According to SevenNet-l3i5 (machine-learned potential), MgZnO2 (P3m1) has an energy relative to the Cm phase of -3.32 meV/atom.
According to r²SCAN, CuPt-ordered In₀.₅Ga₀.₅As (R3m, rhombohedral) (remark: doubtful: it includes the strain energy of another functional's geometry) has an energy relative to the Cm phase of 2.36 meV/atom.
According to GGA-PBEsol, ordered ZnS₀.₅Se₀.₅ (P4̄m2, tetragonal) has an energy relative to the Cm phase of 3.71 meV/atom.
At the PET-MAD-S 1.6 (machine-learned potential) level, ordered Si₀.₅Sn₀.₅ (Fm3̄m, cubic) shows an energy relative to the Cm phase of 323.6 meV/atom.